DFT results

GGA-PBEsol predicts that SnSiGe2 (R3m) (-1.5% isotropic strain within the (0001) plane) has a V/N of 24.2 Å3/atom.
r²SCAN gives PtLaO4 (P-1) a V/N of 14.4 Å3/atom.